Calculated properties

Calculations on a H interstitial defect (H_i) in aluminum tantalum nitride (AlTaN2) in P6_3/mmc, hexagonal with r2SCAN, against HSE06's band edges yield a formation energy of H_i⁺ at the VBM of 1.49 eV.

Calculations on a H interstitial defect (H_i) in neodymium thulium sulfide (NdTm3S6) in P2_1/m, monoclinic with the study of a defect (r2SCAN, against HSE06's band edges) yield a formation energy of H_i⁺ at the VBM of 0.23 eV and a ΔE_f of the defect at midgap under optimal growth conditions for its formation of 1.13 eV.

With r2SCAN+rVV10, against HSE06's band edges, we obtain for a H interstitial defect (H_i) in Mg5Sn2Se3I8 in P-3m1, trigonal a formation energy of H_i⁺ at the VBM of 1.42 eV.

Calculations on interstitial H in tetradymite (Bi2Te2S) in R-3m with r2SCAN+rVV10, against HSE06's band edges yield a formation energy of H_i⁺ at the VBM of 1.00 eV.

Calculations on a H interstitial defect (H_i) in Ca2Y4O4TeF6 in I4/mmm, tetragonal with r2SCAN, against HSE06's band edges yield a formation energy of H_i⁺ at the VBM of 1.45 eV.

Calculations on interstitial H in Ca3BiI3 in P21/m with the study of a defect (r2SCAN+rVV10, against HSE06's band edges) yield a formation energy of H_i⁺ at the VBM of 1.09 eV.

Calculations on a H interstitial defect (H_i) in titanium gallium oxide (Ti6Ga2O) in Fm-3m, cubic with r2SCAN, against HSE06's band edges yield a formation energy of H_i⁺ at the VBM of -0.42 eV.

Calculations on a H interstitial defect (H_i) in Sr3LaAlNb4SiO14 in P2_1, monoclinic with r2SCAN, against HSE06's band edges yield a formation energy of H_i⁺ at the VBM of 1.61 eV.

With r2SCAN, against HSE06's band edges, we obtain for a H interstitial defect (H_i) in In4AsP3 in I-42m, tetragonal a formation energy of H_i⁺ at the VBM of 0.85 eV.

Calculations on a H interstitial defect (H_i) in Cd3Sn2TeI4Br4 in P-3m1, trigonal with r2SCAN+rVV10, against HSE06's band edges yield a formation energy of H_i⁺ at the VBM of 1.96 eV.

Calculations on a H interstitial defect (H_i) in rubidium potassium copper telluride (RbKCu2Te2) in P-3m1, trigonal with the study of a defect (r2SCAN, against HSE06's band edges) yield a formation energy of H_i⁺ at the VBM of 1.65 eV.

Calculations on a H interstitial defect (H_i) in CuBS2 in P4_12_12, tetragonal with the study of a defect (r2SCAN+rVV10, against HSE06's band edges) yield a formation energy of H_i⁺ at the VBM of 1.00 eV and a ΔE_f of the defect at midgap under optimal growth conditions for its formation of 0.84 eV.